First-principles data

formula; symmetry; method; result
monoclinic InVSe4; P21/c, No. 14; MACE-MPA-0 (machine-learned potential); "isotropic shear modulus μ (Hill approximation) 24.58 GPa; Young's modulus E in the Hill approximation 64.71 GPa; Poisson's ratio (Hill) 0.316; longitudinal sound velocity v_l (polycrystalline) 3.919 km s⁻¹; polycrystalline shear wave velocity 2.032 km s⁻¹; θ_D from the mean sound velocity 240.3 K"
PbPt3S4; Pmmm; PET-OMAD-S (machine-learned potential); "isotropic shear modulus μ (Hill approximation) 12.33 GPa; Young's modulus E in the Hill approximation 35.26 GPa"
tetragonal NaLaSn2O6; P4/mmm, No. 123; SevenNet-0 (machine-learned potential); "isotropic shear modulus μ (Hill approximation) 67.22 GPa; Young's modulus E in the Hill approximation 173.2 GPa; c11 247.2 GPa; c12 66.76 GPa; c13 87.89 GPa; c33 250.4 GPa"
rhombohedral Ta5C2N3; R-3m, No. 166; PET-OMat-S (machine-learned potential); "isotropic shear modulus μ (Hill approximation) 99.89 GPa; Young's modulus E in the Hill approximation 270.4 GPa; c11 448.1 GPa; c12 211.1 GPa; c13 260.0 GPa; c33 414.6 GPa"